near-interface V_O, a-Al2O3 on bixbyite In2O3(001), 4.7 Å into the bixbyite In2O3 from interface 1, at a site bonded to 4 In by HSE06 (remark: one site in one model; one charge is only metastable; this method missed its lab check) => transition level above valence band of bixbyite In2O3 (+1/0) 2.71 eV, transition level below conduction band of bixbyite In2O3 (+1/0) -0.11 eV, transition level above valence band of amorphous Al2O3 (+1/0) 2.84 eV, transition level below conduction band of amorphous Al2O3 (+1/0) 2.60 eV